First-principles data

compound  space group  system  theory  remark  interatomic distance for the most elongated F–F neighbor pair under 42.5% tensile strain [Å]  interatomic distance for the most elongated F–F neighbor pair under 45% tensile strain [Å]  interatomic distance for the most elongated F–F neighbor pair under 47.5% tensile strain [Å]  interatomic distance for the most elongated F–F neighbor pair under 50% tensile strain [Å]  interatomic distance for the most elongated F–F neighbor pair under 52.5% tensile strain [Å]  interatomic distance for the most elongated F–F neighbor pair under 55% tensile strain [Å]
CaF2 (calcium difluoride)  Fm-3m, no. 225  fluorite structure, uniaxial tension along [100], all other stress components relaxed  r2SCAN  past the first instability in r2SCAN  3.872  3.940  4.008  4.076  4.144  4.212